Simulation summary

1. isolated AlN(0001) slab of 4 cation planes built from the P6_3mc wurtzite phase, 2×2 cell, with 1 × (N³⁻ added on the positive face and N³⁻ taken off on the negative face) per 33 Å² cell: r²SCAN+rVV10 (remark: not checked against measurements) average bond length of 3-fold coordinated N at the positive polar surface 1.91 Å, average Bader charge of N_3c on the P+ surface -2.11 e, average bond length of 4-fold coordinated N at the positive polar surface 1.91 Å, average Bader charge of N_4c on the P+ surface -2.40 e